Computed values

We ran r²SCAN on Cu2Ag5 [C2/m, No. 12] and found that its states at the Fermi level is 0.27 per eV per atom.
We ran r²SCAN on β-iron monoboride [Pnma, No. 62] and found that its states at the Fermi level is 0.42 per eV per atom.
When Sc4MgRu3 [P4/mmm] is calculated with r²SCAN, the states at the Fermi level is 0.68 per eV per atom.
We ran r²SCAN on CaPd4In6 [P-6m2, No. 187] and found that its states at the Fermi level is 0.34 per eV per atom.
We ran r²SCAN on Ca8PdZn2 [C2/m, No. 12] and found that its states at the Fermi level is 1.05 per eV per atom.
We ran r²SCAN on VFe4Ir [C2/m, No. 12] and found that its states at the Fermi level is 0.56 per eV per atom.
When Y2Pt3AuSn4 [P-4m2, No. 115] is calculated with r²SCAN, the states at the Fermi level is 0.37 per eV per atom.
When BiIn2SbTe4 [P2/m, No. 10] is calculated with r2SCAN+rVV10, the states at the Fermi level is 0.035 per eV per atom.